{"formula": "Ga4AlN5", "sg": "#160", "case": "Cd substitutional on Ga (site 2 of 4), 1 out of 16", "xc": "MACE-MPA-0 (machine-learned potential)", "substitution energy [eV]": 3.1}
{"formula": "antimony tribromide", "sg": "#12", "case": "Cl substitutional on Br (site 2 of 2), 1 out of 24", "xc": "PBE+D3(BJ)", "substitution energy [eV]": -0.1}
{"formula": "Si3GeO8", "sg": "#148", "case": "Sb substitutional on Si, 1 out of 6", "xc": "DFT (PBE)", "remark": "doubtful: it includes the strain energy of another functional's geometry", "substitution energy [eV]": 5.4}
{"formula": "Mo4S3Se5", "sg": "#156", "case": "P substitutional on S (site 3 of 3), 1 out of 9", "xc": "PBE+D3(BJ)", "substitution energy [eV]": 1.6}
{"formula": "cubic gallium phosphide", "case": "Pb substitutional on Ga, 1 out of 16", "xc": "DFT (PBE)", "substitution energy [eV]": 2.3}
{"formula": "NiCu2", "sg": "#225", "case": "Mn substitutional on Ni, 1 out of 8", "xc": "DFT (PBEsol)", "remark": "doubtful: it includes the strain energy of another functional's geometry", "substitution energy [eV]": 0.6}
{"formula": "HgZn2S3", "sg": "P63mc", "case": "Al substituting for Hg, 1 in 6", "xc": "PW91", "substitution energy [eV]": -1.1}
{"formula": "TiCrP", "sg": "#189", "case": "Cu substitutional on Cr, 1 out of 9", "xc": "DFT (PBEsol)", "substitution energy [eV]": 0.9}
{"formula": "ScBi2SbTe6", "case": "Cd substitutional on Bi (site 2 of 2) in a sheet, 1 out of 4", "xc": "DFT (PBE)", "remark": "doubtful: it includes the strain energy of another functional's geometry", "substitution energy [eV]": 0.5}
{"formula": "alpha-Si3N4", "sg": "P31c", "case": "Al substituting for Si (site 2 of 2), 1 in 12", "xc": "DFT-LDA", "remark": "doubtful: it includes the strain energy of another functional's geometry", "substitution energy [eV]": 1.6}
{"formula": "In4AlAsSb4", "sg": "#8", "case": "Hg substitutional on In (site 1 of 4), 1 out of 12", "xc": "DFT (PBEsol)", "substitution energy [eV]": 0.6}
{"formula": "Al2PAs", "sg": "#156", "case": "Se substitutional on P, +1.2% biaxial strain in the (0001) plane, 1/9 doping", "xc": "DFT (PBE)", "substitution energy [eV]": 0.8}
{"formula": "MgCdSn2O6", "sg": "#146", "case": "Ag substitutional on Mg, 1 out of 4", "xc": "PET-OMat-S (machine-learned potential)", "substitution energy [eV]": 6.2}
{"formula": "palladium diselenide", "sg": "#205", "case": "Te substitutional on Se, 1 out of 16", "xc": "DFT (PBE)", "substitution energy [eV]": 0.0}
{"formula": "Tl3SbS3", "sg": "#160", "case": "Te substitutional on S, 1 out of 12", "xc": "r²SCAN+rVV10", "remark": "doubtful: it includes the strain energy of another functional's geometry", "substitution energy [eV]": 0.7}
{"formula": "HfZrTi2N4", "sg": "#119", "case": "Bi substitutional on Ti (site 2 of 2), 1 out of 8", "xc": "DFT (PBE)", "substitution energy [eV]": 7.6}
{"formula": "SrPb3S2Se2", "sg": "R-3m", "case": "Ba substituting for Sr, 1 in 4", "xc": "RPBE", "remark": "doubtful: it includes the strain energy of another functional's geometry", "substitution energy [eV]": 0.1}
{"formula": "In3GaSe2S2", "sg": "R3m", "case": "Te substituting for Se (next to 3 In), 1 in 8", "xc": "r²SCAN+D4", "remark": "doubtful: it includes the strain energy of another functional's geometry", "substitution energy [eV]": 0.7}
{"formula": "Ga2AlP3", "sg": "#156", "case": "Si substitutional on Ga (site 1 of 2), 1 out of 8", "xc": "DFT (PBEsol)", "substitution energy [eV]": 1.2}
{"formula": "InGaO3", "sg": "#194", "case": "P substitutional on O (3-fold site), 1 out of 18", "xc": "MACE-MPA-0 (machine-learned potential)", "substitution energy [eV]": 5.0}
{"formula": "Hf4S7Se", "sg": "P3m1", "case": "As substituting for S (site 2 of 3), 1 in 21", "xc": "PET-OMat-S+D3(BJ) (machine-learned potential)", "substitution energy [eV]": 2.8}
{"formula": "Li6LaYBi4", "sg": "#10", "case": "Sb substitutional on Bi (next to 2 La, 7 Li and 1 Y), 1 out of 8", "xc": "DFT (PBEsol)", "remark": "doubtful: it includes the strain energy of another functional's geometry", "substitution energy [eV]": -0.4}
{"formula": "Ga5AlAs6", "sg": "#156", "case": "Ge substitutional on Ga (site 1 of 5), 1 out of 15", "xc": "DFT (PBE)", "remark": "doubtful", "substitution energy [eV]": 1.0}
{"formula": "ZrTiN2", "sg": "#166", "case": "W substitutional on Zr, 1 out of 7", "xc": "DFT (PBEsol)", "substitution energy [eV]": 3.3}
{"formula": "TiSnS4", "sg": "#164", "case": "Br substitutional on S (next to 3 Ti), -1.2% biaxial strain in the (0001) plane, 1/16 doping", "xc": "PET-OMat-S+D3(BJ) (machine-learned potential)", "substitution energy [eV]": -0.4}
{"formula": "molybdenum phosphide", "sg": "#156", "case": "S substitutional on P, 1 out of 18", "xc": "r2SCAN meta-GGA", "substitution energy [eV]": 0.5}
{"formula": "In4Sb3As", "sg": "#215", "case": "Pb substitutional on In, 1 out of 16", "xc": "r2SCAN meta-GGA", "remark": "doubtful", "substitution energy [eV]": 0.9}
{"formula": "LaAl2Ge2", "sg": "#164", "case": "Ba substitutional on La, 1 out of 6", "xc": "DFT (PBE)", "substitution energy [eV]": 0.6}
{"formula": "ScInN2", "sg": "#164", "case": "Ge substitutional on In (site 2 of 2), 1 out of 9", "xc": "PET-OMat-S (machine-learned potential)", "substitution energy [eV]": 0.3}
{"formula": "BAl3P2As2", "sg": "#156", "case": "Zn substitutional on B, 1 out of 4", "xc": "DFT (PBEsol)", "substitution energy [eV]": -0.9}
{"formula": "WMoS2Te2", "sg": "#156", "case": "Bi substitutional on Te (next to 3 Mo), 1 out of 8", "xc": "optB88-vdW", "substitution energy [eV]": 1.3}
{"formula": "tungsten carbide", "sg": "#71", "case": "O substitutional on C, -1.5% biaxial strain in the (110) plane, 1/16 doping", "xc": "DFT (PBEsol)", "substitution energy [eV]": -2.1}